the reaction Rh(acac)3* + O* → Rh(acac)2* + CH3C(O)2CHC(CH3)O* on Rh(111), acac: acetylacetonate
functional: rev-vdW-DF2
remark: this method puts whole depositions too far uphill
ΔE_r (each adsorbed species calculated separately): -0.40 eV

SiF(CH₃)₃(a) → Si(CH₃)₃(a) + F(a) on the Ir(111) facet
functional: rev-vdW-DF2
remark: not checked against measurements
ΔE_r (each adsorbed species calculated separately): 0.64 eV

reaction SiClOH* → OH* + SiCl* on Mo/Si-terminated tetragonal MoSi2(110)
functional: rev-vdW-DF2
remark: not checked against measurements
ΔE_r (each adsorbed species calculated separately): 0.16 eV

TiF* → Ti* + F* step on the mixed Si–Ti-terminated Ti₅Si₃(0001) slab
functional: RPBE//rev-vdW-DF2
remark: this method puts whole depositions too far uphill; its magnetic state may differ from rev-vdW-DF2's; the program warned about an electronic state
ΔE_r (each adsorbed species calculated separately): -0.15 eV

clean GaAs(110), reaction Bi (adatom) + As (top layer) → Bi (top layer) + As (adatom) (an adatom's exchange into the top layer), 1.35 nm² cell
functional: RPBE//r2SCAN+rVV10
remark: not checked against measurements
Δ_rE: 0.79 eV

amorphous Ta2O5 with 4.7 OH per nm², reaction [C6H6N]* + HfCl4 → Cl* + [C6H6N]HfCl3 at a full inhibitor layer of aniline (bound by aniline + OH* → C6H6N* + H2O; 3.9 per nm²), less one molecule per cell,, 1.27 nm² cell
functional: HSE06-D3(BJ)//r2SCAN+rVV10
remark: not checked against measurements; in the adsorbed product the ligand only bridges to the surface; one patch of a glass that a learned potential made; the slab has a lower form
energy change of reaction from isolated reactants to adsorbed products: -0.99 eV

non-crystalline HfO₂ with 6.7 surface OH groups per square nanometer, reaction O-H* + hexyne → O-(hexyne·H)* (hexyne = 3-hexyne), supercell area of 1.19 nm²
functional: rev-vdW-DF2//r2SCAN+rVV10
remark: not checked against measurements; one patch of a glass that a learned potential made
energy change of reaction from isolated reactants to adsorbed products: -1.78 eV

F-terminated Si(111) with one F per top-layer Si atom, etch step (*Si)2SiF2 → the surface without it + SiF2(g) (SiF2 leaving; once the site has reacted with 1 F2), cell area 1.15 nm²
functional: rev-vdW-DF2//r2SCAN+rVV10
remark: not checked against measurements; an adsorbed atom starts beneath the surface; other bonds change too
surface reaction energy before product desorption: 1.90 eV

non-crystalline SiO₂ with 4.1 surface OH groups per square nanometer, reaction O-H* + RuCp2 → O-Ru(C5H5)* + CpH (RuCp2 = bis(cyclopentadienyl)ruthenium) at a full inhibitor layer of acetic acid (bound by AcOH + OH* → C2H3O2* + H2O; 3.4 per nm²), supercell area of 1.45 nm²
functional: optB88-vdW//r2SCAN+rVV10
remark: not checked against measurements; one patch of a glass that a learned potential made; the separated products may be too high; the slab has a lower form
E(separated products) − E(separated reactants): 1.90 eV

clean Ru(0001) surface, reaction [C4H11O3P]* + Ru(dmbd)(CO)3 → [C4H11O3P]Ru(dmbd)(CO)2* + CO (Ru(dmbd)(CO)3 = tricarbonyl(2,3-dimethylbutadiene)ruthenium) at a full inhibitor layer of butylphosphonic acid (bound by BuPO3H2 → PC4H10O3* + ½ H2; 5.7 per nm²), less one molecule per cell,, supercell area of 1.57 nm²
functional: r2SCAN+rVV10
remark: not checked against measurements; a spectator ligand has slipped on or left its metal; the reference layer relaxed to a lower form
energy change of reaction from isolated reactants to adsorbed products: 2.19 eV
E(separated products) − E(separated reactants): 2.35 eV

CH₂NH₂* dissociation to CH₂* + NH₂* on TaSi₂(10-12)-Si
functional: RPBE//rev-vdW-DF2
remark: not checked against measurements; the surface itself rearranges
ΔE_r (each adsorbed species calculated separately): -0.65 eV

the reaction C6H6* + O* → cyclo[CCHCHCHCHCH]* + OH* on Mo(110)
functional: r2SCAN+rVV10//rev-vdW-DF2
remark: not checked against measurements
ΔE_r (each adsorbed species calculated separately): 1.23 eV

amorphous SiBCN with 8% H (modelled as Si28B24N54C8H10), reaction Si-N + H2O → Si-OH + H-N of one molecule with one Si-N bond, at one 1.84 Å bond picked for a low transition state, with the attacked Si bonded to 4 N, and the leaving N to 3 Si at angles of 108° and 129° to the bond
functional: PBE0-D3(BJ) on r2SCAN+rVV10 geometries
remark: the same calculation in r2SCAN+rVV10 missed its lab check on reaction energies; the glass is a bond-switching model; this glass's gap and easiest reactions may be those of defects
product-state energy with the free molecule plus empty glass as the zero of energy (negative = more stable): -2.14 eV

the reaction SiBr3I* → SiBr3* + I* on Si-terminated Mo3Si(110)
functional: optB88-vdW//rev-vdW-DF2
remark: not checked against measurements
ΔE_r (each adsorbed species calculated separately): -1.60 eV

hydroxylated monoclinic ZrO₂ (-111) surface with a bridging OH density of 4.5 nm⁻², reaction O-H* + SiMe3(NMe2) → O-SiMe3* + HNMe2 (SiMe3(NMe2) = (dimethylamino)trimethylsilane), supercell area of 1.33 nm²
functional: ωB97M-V//r2SCAN+rVV10
remark: not checked against measurements
energy change of reaction from isolated reactants to adsorbed products: -1.54 eV
E(separated products) − E(separated reactants): -1.05 eV
product desorption energy: 0.49 eV

bare TiN(100), reaction Ru(EtCp)(dmpd) → C14H19Ru* + H* (by C-H scission, on the surface's metal atoms; Ru(EtCp)(dmpd) = (2,4-dimethylpentadienyl)(ethylcyclopentadienyl)ruthenium), 1.16 nm² cell
functional: optB88-vdW//r2SCAN+rVV10
remark: not checked against measurements
energy change of reaction from isolated reactants to adsorbed products: -0.58 eV

W(110) with 0.9 Br/nm² on the terrace, etch step *W + *Br → WBr(g) (the W is an adatom, and takes Br from the terrace), cell area 1.13 nm²
functional: RPBE//r2SCAN+rVV10
remark: not checked against measurements
surface reaction energy before product desorption: 0.20 eV
reaction energy with the product kept adsorbed in its lowest-energy geometry found: -0.16 eV

amorphous GeSe2, reaction Se-Se + HF → Se-F + H-Se of one molecule with one Se-Se bond, at one 2.36 Å bond picked as typical, with the attacked Se bonded to 1 Se and 1 Ge, and the leaving Se to 1 Ge and 1 Se at an angle of 98° to the bond
functional: r2SCAN+rVV10
remark: this method missed its lab check on reaction energies; a learned potential made the glass; the attacked bond doesn't fully break
product-state energy with the free molecule plus empty glass as the zero of energy (negative = more stable): 1.08 eV

amorphous Si₃N₄ with surface densities of 4.3 NH₂ and 4.3 NH per nm², reaction N-H* + MoCl5 → N-MoCl4* + HCl at a full inhibitor layer of 2,2,6,6-tetramethyl-3,5-heptanedione (enol) (bound by Hthd + NH2* → C11H19O2* + NH3; 1.7 per nm²), supercell area of 1.16 nm²
functional: HSE06-D3(BJ)//r2SCAN+rVV10
remark: not checked against measurements; its edge-sharing tetrahedra may be unusually reactive; one patch of a glass that a learned potential made; the slab has a lower form
E(separated products) − E(separated reactants): 0.75 eV

Cu₂O(100) with a bridging OH density of 5.6 nm⁻², as a model of the native oxide on Cu, reaction AlMe3 → AlMe2* + Me* (AlMe3 = trimethylaluminium), supercell area of 1.43 nm²
functional: optB88-vdW//r2SCAN+rVV10
remark: not checked against measurements
reaction energy with the products still adsorbed and the surface annealed, referenced to the separated reactants: -0.72 eV

CH₃NH₂(a) → CH₃(a) + NH₂(a) on the nickel (111) surface
functional: r2SCAN+rVV10//rev-vdW-DF2
remark: not checked against measurements
ΔE_r (each adsorbed species calculated separately): -0.22 eV

Al(N(CH₃)₂)(acac)* → Al(N(CH₃)₂)* + acac* on Al/Ni-terminated NiAl(110), acac: acetylacetonate
functional: r2SCAN+rVV10//rev-vdW-DF2
remark: this method puts whole depositions too far uphill
ΔE_r (each adsorbed species calculated separately): 1.59 eV

the reaction cyclo[C(O)CH2CHCHCHCHCH2CH]* → cyclo[C(O)CH2CHCHCHCHCHCH]* + H* on Cu(111)
functional: RPBE//rev-vdW-DF2
remark: not checked against measurements
ΔE_r (each adsorbed species calculated separately): 0.17 eV

elementary step Al(CH₃)₃* + TaBr₅* → Al(CH₃)₃Br* + TaBr₄* on Al-terminated Al₃Ta(110)
functional: rev-vdW-DF2
remark: this method puts whole depositions too far uphill
ΔE_r (each adsorbed species calculated separately): -0.75 eV

reaction TiF4* + Al* → TiF3* + AlF* on Al-terminated γ-TiAl(110)
functional: rev-vdW-DF2
remark: this method puts whole depositions too far uphill
ΔE_r (each adsorbed species calculated separately): 0.04 eV

Ge(110):H, reaction H* + H* → H2(g) (recombinative desorption) at two bonded surface atoms (Ge-H and Sn-H), surface supercell of 1.36 nm²
functional: HSE06-D3(BJ)//r2SCAN+rVV10
remark: not checked against measurements; the surface rearranged as it relaxed
energy of reaction to the separated products: 1.01 eV
ΔE_rxn (adsorbed products, before desorption): 0.93 eV
E_des of the gaseous product: 0.08 eV

clean GaSb(110) surface, reaction Mg (adatom) + Ga (top layer) → Mg (top layer) + Ga (adatom) (an adatom's exchange into the top layer), surface supercell of 1.58 nm²
functional: r2SCAN+rVV10
remark: not checked against measurements
Δ_rE: 0.26 eV
reaction energy to the product at the most stable site found: 0.11 eV

CH₃C(CH₃)N_ads → CH₃C(CH₂)N_ads + H_ads on silicon-terminated NiSi₂(111)
functional: optB88-vdW//rev-vdW-DF2
remark: not checked against measurements
ΔE_r (each adsorbed species calculated separately): 0.00 eV

elementary step NbBr₅* + SiCl₃* → NbBr₄* + SiBrCl₃* on Si-terminated NbSi₂(10-12)
functional: RPBE//rev-vdW-DF2
remark: this method puts whole depositions too far uphill
ΔE_r (each adsorbed species calculated separately): -0.26 eV

loss of one F atom from adsorbed SiFI to the surface, forming SiI* and F*, on Si-terminated TiSi₂ (C54) (111)
functional: r2SCAN+rVV10//rev-vdW-DF2
remark: not checked against measurements
ΔE_r (each adsorbed species calculated separately): 0.31 eV

elementary step SiCl₃F* → SiCl₂F* + Cl* on the Si-terminated (011) surface of IrSi (axes b < a < c)
functional: rev-vdW-DF2
remark: not checked against measurements
ΔE_r (each adsorbed species calculated separately): -1.66 eV

elementary step CH₃CH(CH₃)NC(CH₃)NC(CH₃)CH₃* → CH₃CH(CH₃)NC(CH₃)NC(CH₂)CH₃* + H* at the Co/Si-terminated (100) surface of CoSi
functional: rev-vdW-DF2
remark: not checked against measurements
ΔE_r (each adsorbed species calculated separately): -0.32 eV